Computed values

We ran HSE06 on r²SCAN geometries on an O atom (bonded to 2 In and 1 Ga at 1.83 to 2.19 Å) in amorphous InGaZnO4 of low density (5.24 g/cm³) (defect-free, quenched sample 1) (remark: such values missed their lab check; a learned potential made the glass) and found that its nuclear quadrupole coupling constant C_Q of ¹⁷O is 5.28 MHz.